Compound, Symmetry, System, Functional, Result
β-Si3N4, P63/m, "Hf on Si's site next to Mg on Si's site, charge -2, atom: Mg with 4 N at 1.92 to 1.98 Å, part of the defect", r²SCAN, Bader charge of Mg (ground state) 1.60 e
MoSi2, "I4/mmm, no. 139", "vacancy-assisted Mg migration, substitutional on the Si site, paired with V_Si", r²SCAN, Bader charge of Mg (in the lowest state) 1.58 e; magnetic moment of Mg (in the lowest state) 0 μB; relaxation volume (in the lowest state) 3.1 Å³; shortest Mg-Si distance (in the lowest state) 2.57 Å; shortest Mg-Mo distance (in the lowest state) 2.62 Å